Calculated properties

Compound; Case; Functional; Remark; Result
C-type Y₂O₃; Fe on the Y site, charge +2, spin 3/2, on the Y site with 6 O at a mean 2.28 Å, about S6 symmetry, nucleus: Fe with 6 O at 1.94 Å, part of the defect and with the most spin; r2SCAN on HSE06 geometries; "transition-metal guests' couplings missed their lab check; the orbital term is left out, and may be large"; "isotropic ⁵⁷Fe hyperfine coupling a -12.2 MHz; axial ⁵⁷Fe hyperfine coupling b (A∥ = a + 2b) 0.43 MHz"
8-formula-unit perovskite SrZrO₃ cell containing 1 Ga and 1 Ta in place of Zr atoms; most stable configuration found, fully relaxed, P1̄ symmetry, pseudocubic a ≤ b ≤ c; PBEsol on r2SCAN+rVV10 geometries; not checked against measurements; "mean Born effective charge of Sr along a 2.53 e; mean Born effective charge of Sr along b 2.54 e; mean Born effective charge of Sr along c 2.49 e; mean Born effective charge of Zr along a 5.88 e; mean Born effective charge of Zr along b 5.88 e; mean Born effective charge of Zr along c 5.96 e"
gas-phase dissociative electron attachment e⁻ + Pt(MeCp)Me2(NH2) → Pt(MeCp)Me2 + NH2⁻; -; r2SCAN-D4//ωB97X-D3(BJ); not checked against measurements; thermochemical threshold energy at 0 K 1.52 eV
H adsorbed on clean Ir(111), coverage 15.7 nm⁻²; periodic surface cell, 0.76 nm² in area; rev-vdW-DF2//r2SCAN+rVV10; r2SCAN+rVV10 missed its lab check on level shifts; "work function 5.56 eV; change in work function from the unmodified surface -0.20 eV"
ZnTe; F diffusing interstitially, path: the lowest for long-range travel, charge -1; r2SCAN meta-GGA; not checked against measurements; "lowest principal value of the saddle's elastic dipole less the ground state's orientation average (positive if it expands the crystal) -3.5 eV; middle principal value of the saddle's elastic dipole less the ground state's orientation average (positive if it expands the crystal) -3.2 eV; highest principal value of the saddle's elastic dipole less the ground state's orientation average (positive if it expands the crystal) 5.5 eV"
GaSe-type Ga₂SeTe bilayer in AbbA BccB stacking with the layers facing each other through their Se planes, each layer Se-Ga-Ga-Te from the interface outward; site letters run upward through the stack, cations lowercase and anions uppercase; DFT-LDA; not checked against measurements; calculated band gap 1.04 eV
amorphous 1:4:1 indium-gallium-zinc oxide; "In atom (bonded to 5 O and 1 H; to 6 O without the defect; 2.21 Å from the defect) at an O vacancy holding one H (charge +1; as H on metal; the missing O was bonded to 1 In, 1 Ga and 2 Zn; nearest metals Zn at 1.9 Å, Zn at 1.9 Å, In at 2.2 Å, Ga at 2.5 Å and Ga at 3.6 Å)"; r2SCAN meta-GGA; "not checked against measurements; a learned potential made the glass; without the cell's charged background, about 0.2 eV higher per unit of positive charge; with the core hole its sign may differ"; "initial-state In 1s binding-energy shift (relative to its element's mean in the defect-free film) 0.28 eV; initial-state In 1s binding-energy shift (relative to the same atom without the defect) 0.14 eV"
HF₂⁻-mediated Si–O bond scission in aqueous SiF₃-OSn(OH)₃ (a molecular model of tin silicate); 1 M etchant, 3 more waters treated explicitly, associative channel; ωB97M-V/C-PCM//B3LYP-D4; "this method missed its lab check; includes the metal's uptake of water; the metal may hold too few waters; forms with a further bridge, which can be much lower, were left out"; "Gibbs energy of the third intermediate relative to the separated reactants (adduct, 25 °C) -76.4 kJ/mol; Gibbs energy of the fourth intermediate relative to the separated reactants (adduct, 25 °C) -77.2 kJ/mol; Gibbs energy of the fifth transition state relative to the separated reactants (Si-O breaks, 25 °C) -48.8 kJ/mol; Gibbs energy of the product complex relative to the separated reactants (25 °C) -90.8 kJ/mol"